Compound  Space group  Functional  Remark  Result
R-3m KPrO2(10-14) on C2/c BiVO4(010)  -  r2SCAN+rVV10  -  interfacial work of separation 1.06 J m⁻²; shortest interfacial contact distance 2.11 angstrom; interface dipole -2.45 eV
Pnma Sr3SiO(010) on I4/mmm Ca4P2O(001)  -  r2SCAN+rVV10 with HSE06 band edges  -  valence band offset Ev(Sr3SiO) − Ev(Ca4P2O) 1.58 eV; conduction band offset Ec(Sr3SiO) − Ec(Ca4P2O) 0.225 eV
Ag2SeO4 (001) covered by AlInN2 (100) [wurtzite (11-20)]  -  r2SCAN+rVV10  -  interfacial work of separation 1.75 J m⁻²; shortest interfacial contact distance 1.80 angstrom; interface dipole -0.196 eV
2D heterostructure MgBr2/BiOI  -  HSE06 with r2SCAN's spin-orbit shift  -  calculated band gap Eg of BiOI 2.01 eV; calculated band gap Eg of MgBr2 5.90 eV
Ge (110) covered by Ba3As14 (010)  -  r2SCAN+rVV10  -  interfacial work of separation 1.02 J m⁻²; shortest interfacial contact distance 2.51 angstrom; interface dipole -0.651 eV
Ir (111)/WS2 (0001)  -  r2SCAN+rVV10 with HSE06 band edges  this method failed a lab check: a barrier's change between two metals on one substrate  n-type SBH 0.723 eV; p-type SBH 0.781 eV
I4/mmm Sr3Ti2O7(001) on Imma Zn2SnO4(001) [spinel (100)]  -  r2SCAN+rVV10 with HSE06 band edges  -  valence band offset Ev(Sr3Ti2O7) − Ev(Zn2SnO4) 0.102 eV; conduction band offset Ec(Sr3Ti2O7) − Ec(Zn2SnO4) 0.738 eV
interface between Mg and In2AsP (001)  -  r2SCAN with HSE06 band edges  this method failed a lab check: a barrier's change between two contacts on one III–V crystal; this method failed a lab check: a barrier's change between two nitrides or other such compounds on Si or Ge  n-type SBH -0.250 eV; p-type SBH 1.00 eV
Li2O (111) (antifluorite type) covered by Pd (111)  -  r2SCAN+rVV10 with HSE06 band edges  -  n-type SBH 5.05 eV
NaBr (100)/LaOBr (001)  -  r2SCAN+rVV10 with HSE06 band edges  -  valence band offset Ev(NaBr) − Ev(LaOBr) 0.390 eV; conduction band offset Ec(NaBr) − Ec(LaOBr) 0.703 eV
interface between PtGe and AlGaSb2 (110)  -  r2SCAN with HSE06 band edges  this method failed a lab check: a barrier's change between two contacts on one III–V crystal; this method failed a lab check: a barrier's change between two nitrides or other such compounds on Si or Ge  n-type SBH 0.421 eV; p-type SBH 0.427 eV
Mg3SSe2  No. 36  DFT-HSE06  -  calculated band gap Eg 3.87 eV
In4Sn3O12 (001) covered by TaSi2 (0001)  -  r2SCAN+rVV10  -  shortest interfacial contact distance 1.70 angstrom; interface dipole -0.765 eV
CuInS2 (110) covered by TlBr (110)  -  r2SCAN+rVV10  -  interfacial work of separation 0.563 J m⁻²; shortest interfacial contact distance 2.71 angstrom; interface dipole -0.834 eV
orthorhombic Co2Si  -  DFT-r2SCAN  -  magnetic moment per atom 0.51 μB per atom
LiAlSi (110) covered by Al (110)  -  r2SCAN+rVV10  this method failed a lab check: work of separation  interfacial work of separation 1.24 J m⁻²
P63/mmc V2AlC(0001) on Fm-3m Cu(110), fit 3  -  r2SCAN+rVV10  -  interfacial work of separation 4.11 J m⁻²; shortest interfacial contact distance 2.43 angstrom; contact potential difference V_CPD 0.358 eV
Ca2SnO4 (101)/YVO4 (110)  -  r2SCAN+rVV10 with HSE06 band edges  -  valence band offset Ev(Ca2SnO4) − Ev(YVO4) 0.447 eV; conduction band offset Ec(Ca2SnO4) − Ec(YVO4) 0.468 eV
Ni(111) on N-ended TaN(11−21) (ε-TaN structure)  -  r2SCAN+rVV10  -  interfacial work of separation 3.18 J m⁻²; interfacial work of adhesion (bounded above by 2γ of the metal) 3.18 J m⁻²; wetting angle θ 73.2 degrees; interfacial distance 1.06 angstrom
HfTe2 (0001) covered by Pt (111), lattice match 2  -  r2SCAN+rVV10  -  interfacial work of separation 1.16 J m⁻²; shortest interfacial contact distance 2.61 angstrom; contact potential difference V_CPD 1.04 eV
MgS (100)/La2SiO5 (100)  -  r2SCAN+rVV10 with HSE06 band edges  -  valence band offset Ev(MgS) − Ev(La2SiO5) 1.68 eV; conduction band offset Ec(MgS) − Ec(La2SiO5) -0.729 eV
Si2N2O (110) covered by AlF3 (01-12)  -  r2SCAN+rVV10  -  interfacial work of separation 1.44 J m⁻²; shortest interfacial contact distance 1.74 angstrom; interface dipole 1.75 eV
Pd2B (010) covered by ScSb (100)  -  r2SCAN+rVV10  -  interfacial work of separation 1.74 J m⁻²; shortest interfacial contact distance 2.58 angstrom; contact potential difference V_CPD -0.302 eV
WS2 (0001)/BeO (10-10), lattice match 3  -  r2SCAN+rVV10 with HSE06 band edges  -  valence band offset Ev(WS2) − Ev(BeO) 3.11 eV; conduction band offset Ec(WS2) − Ec(BeO) -4.99 eV
Ti2CCl2/1L Sb2Te3  -  r2SCAN+rVV10 with HSE06 band edges  this method failed a lab check: a barrier's change between two contacts, against spectra  n-type SBH 0.261 eV; p-type SBH 0.473 eV
Pm-3n V3Sb(110) on Pnma Sb2Se3(100)  -  r2SCAN+rVV10  this method failed a lab check: work of separation  interfacial work of separation 3.72 J m⁻²
interface between K and CdZnTe2 (110)  -  DFT-r2SCAN  -  interface energy per unit area -1.73 J m⁻²
CaO (100) covered by MnGa (110)  -  r2SCAN+rVV10  this method failed a lab check: work of separation  interfacial work of separation 0.525 J m⁻²
In0.0625Ga0.9375As0.125Sb0.875/AlAs0.3125P0.0625Sb0.625 heterojunction, strained to InP (001)  -  HSE06 + SOC  -  conduction band offset Ec(AlAs0.3125P0.0625Sb0.625) − Ec(In0.0625Ga0.9375As0.125Sb0.875) 0.112 eV; valence band offset Ev(In0.0625Ga0.9375As0.125Sb0.875) − Ev(AlAs0.3125P0.0625Sb0.625) 0.739 eV; calculated band gap Eg of In0.0625Ga0.9375As0.125Sb0.875 0.573 eV; calculated band gap Eg of AlAs0.3125P0.0625Sb0.625 1.42 eV
In0.125Al0.875N/GaN on In0.125Al0.875N(10−10)  -  HSE06 + SOC  -  conduction band offset Ec(GaN) − Ec(In0.125Al0.875N) -0.469 eV; calculated band gap Eg of In0.125Al0.875N 4.41 eV; calculated band gap Eg of GaN 3.36 eV
ZrO2 (110) (polar orthorhombic hafnia structure) covered by TiAl (101)  -  r2SCAN+rVV10 with HSE06 band edges  -  n-type SBH 1.38 eV
MoNi9Ga2  P4/mmm  DFT-r2SCAN  -  shear modulus of elasticity 98 GPa; Young's modulus (Y) 255 GPa